Calculated properties

formula, space group, system, method, remark, result
magnetite (ferrosoferric oxide), -, "uniaxial ε_[110] = +2%, ε_⊥ = 0", MACE-MPA-0 (machine-learned potential), -, energy relative to the unstrained structure -15.11 meV per atom; longitudinal stress in uniaxial tension (+) or compression (−) 1.227 GPa
HgMg2S2Se, P3m1, -, r2SCAN, without LO-TO splitting, highest optical phonon frequency at Γ 342 cm-1